Simulation summary

Q: What does HSE06 give for the point defect Cu_{Hf} in monoclinic hafnia (charge 0, spin 1/2, about C1 symmetry, nucleus: O with 3 Hf at 2.06 to 2.16 Å and 1 O at 2.35 Å, 2.35 Å from the atom with the most spin) (remark: a lower, rearranged state exists)?
A: The ¹⁷O hyperfine coupling (Axx + Ayy + Azz)/3 is -35.8 MHz, the ¹⁷O dipolar hyperfine coupling T (A∥ = a_iso + 2T) is -31.1 MHz, the quadrupolar coupling constant χ of oxygen-17 is -2.36 MHz, the ηQ is 0.46, the integrated spin magnetization in the atom's Voronoi volume is 0.181 electrons and the Ns↑ − Ns↓ in the atom's PAW sphere is 0.006 electrons.

Q: What does r2SCAN on HSE06 geometries give for Al on Si's site next to B on Si's site in alpha-quartz SiO2 (P3221) (charge -1, spin 1/2, about C1 symmetry, nucleus: O with 1 B at 1.44 Å and 1 Si at 1.60 Å, 2.3 Å from the atom with the most spin) (remark: HSE06, which gave the structure, may spread the hole too far; in a test radical the isotropic part was over 25% off the all-electron value)?
A: The ¹⁷O hyperfine coupling (Axx + Ayy + Azz)/3 is -24.3 MHz and the ¹⁷O dipolar hyperfine coupling T (A∥ = a_iso + 2T) is -17.7 MHz.

Q: What does DD-PBE0 on HSE06 geometries give for the V_{O}–V_{O} center in alpha-aluminum oxide (R-3c) (charge -1, spin 1/2, about Ci symmetry, nucleus: O with 4 Al at 1.84 to 1.99 Å, 3.97 Å from the atom with the most spin, mean of 2 alike)?
A: The ¹⁷O hyperfine coupling (Axx + Ayy + Azz)/3 is -42.3 MHz, the ¹⁷O dipolar hyperfine coupling T (A∥ = a_iso + 2T) is -3.09 MHz, the quadrupolar coupling constant χ of oxygen-17 is 2.50 MHz and the integrated spin magnetization in the atom's Voronoi volume is 0.024 electrons.